First-principles data

Sn2Ge2BSi7 [P1], middle dopant pair; PET-OMat-S (machine-learned potential); interaction energy of the pair (negative for attraction) 0.036 eV
Zr3V3C [Fd-3m], Si_C center, substituted fraction x = 1/4; LDA (remark: doubtful: it includes the strain energy of another functional's geometry); substitution energy 1.9 eV
CoPS (cobalt phosphosulfide) [Pmn21], (110) facet, 13.3 Å slab; HISS; calculated smallest direct gap 1.510 eV
CaWO4 (calcium tungstate) [C2/c], Zr_Ca center, substituted fraction x = 1/4; r2SCAN (remark: doubtful: the moment doesn't fit the electron count, so bands are partly filled on this k-mesh); net spin moment of the cell 1.259 μB; largest spin moment on one atom 0.469 μB
FeCo3 [P-3m1], Ru substituting for Fe, 12.5% Ru; r2SCAN; density of states within about 0.4 eV of the Fermi level 0.944 states/eV per atom; spin polarisation near the Fermi level -58.57 %; net spin moment of the cell 59.43 μB; largest spin moment on one atom 2.696 μB
ordered Ge2.5Si1.5C [Imm2], (100) facet, 3.6 Å slab; r2SCAN; work function 4.5 eV
TiNbCAs [P-3m1]; r2SCAN; lattice constant a 3.281 Å; lattice constant c 11.87 Å
Ba3SnN [P63/mmc]; r2SCAN; calculated band gap 0.0 eV
O1-NiO2 [P-3m1], Se substituting for O, 1 in 18; r2SCAN+D3(BJ) (remark: doubtful); lattice constant c 4.700 Å; change in volume per atom 9.007 %
Ag5Cu6Al [Cm], neutral H interstitial, 36-atom cell, from the pure elements; r2SCAN; formation energy 0.4 eV
Zr4Ru [I4/m]; PBEsol (remark: without LO-TO splitting); highest zone-center phonon 212 cm⁻¹
Zr5Ru4Cu [P4/mmm], (110) surface, 4.6 Å film; PBEsol; density of states within about 0.2 eV of the Fermi level 0.811 states/eV per atom
Ti4Ru2NiPtBi4 [I-4]; revTPSS (remark: doubtful: it includes the strain energy of another functional's geometry); formation energy -0.3 eV per atom
Ba3CaMg2 [P4/mmm], neutral Ca vacancy, 24-atom cell, from the pure elements; vdW-DF-C09 (remark: doubtful: it includes the strain energy of another functional's geometry); formation energy 1.8 eV
BaSr2RhO5 [Immm], (100) surface, 3.8 Å film; PBEsol; surface energy 0.8 J/m²
In3GaSe3S, neutral V_Se center (site 3 of 3) in a sheet, 32-atom supercell; r2SCAN (remark: doubtful); electron affinity 4.4 eV
CaNi8 [I4/mmm], neutral V_Ni center (next to 1 Ca and 11 Ni), 27-atom supercell; r2SCAN; mean outward shift of the defect site's first shell of neighbours -0.029 Å; largest shift of a host atom 1.234 Å
Cd4HgSeTe4 [Cm]; PBEsol (remark: doubtful: it relaxed to a cell whose proportions differ from the given one's by over 8%); shear modulus (Hill average) 13.67 GPa; Young's modulus (Hill average) 37.07 GPa; elastic constant C11 65.02 GPa; elastic constant C12 34.15 GPa; elastic constant C13 29.50 GPa; elastic constant C33 68.26 GPa
In2SiS3 [P-1], sheet, 1 monolayer; HISS; calculated smallest direct gap 3.204 eV; hole mass (harmonic mean over directions) 2.004 m_e
Sc2ZrZn, (110) film, thickness: approx. 9 Å, indexing: ordered cell, substitution: Y for outermost Sc; LDA; density of states within about 0.2 eV of the Fermi level 1.095 states/eV per atom
ZnV2O6 (zinc metavanadate) [Amm2]; r2SCAN; shear modulus (Hill average) 16.45 GPa; Young's modulus (Hill average) 45.99 GPa; Poisson's ratio (Hill average) 0.398; longitudinal speed of sound in a polycrystal 5.446 km/s; transverse speed of sound in a polycrystal 2.241 km/s
CsKZn2SbP [C2/m]; r2SCAN; volume 30 Å³ per atom
Ta2NbWC3 [R3m], Cr_Nb center, substituted fraction x = 1/4; HSE06; substitution energy 2.2 eV
GaAlNP [P-4m2], Pb_Al center, substituted fraction x = 1/8; r2SCAN+rVV10+SOC; density of states within about 0.4 eV of the Fermi level 0.062 states/eV per atom